Computed values

CeZrRe3Ru [P-3m1], (0001) surface by PBE -> work function 2.51 eV
MgAl2Si2 [P-3m1] by r2SCAN -> net spin moment 0.00 μB per atom
Mg2TiO3 [P6_3/mmc] by r2SCAN -> compression modulus 195 GPa
MgCN2 [R-3m], interstitial H (H(i)) by r2SCAN -> binding energy of a single interstitial H atom -2.34 eV, change in cell volume induced by one extra hydrogen atom 2.2 Å3, change in total magnetic moment of the cell on adding one H atom 1 Bohr magnetons
BaIr2Ga2 [P4/nmm] by PBE -> volume 20.5 Å³ per atom
Sc2OsZn [Fm-3m], (331) face by r2SCAN+rVV10 -> surface energy 1.99 J m⁻²
CaCuAl2 [Cmcm], (010) face by RPBE -> N adsorption energy (RPBE) -0.59 eV
Mg2In [P-62m] by r2SCAN -> density of states at the Fermi level 0.322 per eV per atom